* an As vacancy near the interface of Al2O3 on In-terminated InAs(001), 5.1 Å into the InAs from interface 1, the upper cation-terminated (001) face of InAs against Al2O3, at a site bonded to 4 In: TASK (remark: one site in one model; shallow levels aren't counted) q(EF = E_VBM), InAs 1 e, stable charge state at the CBM of InAs -1 e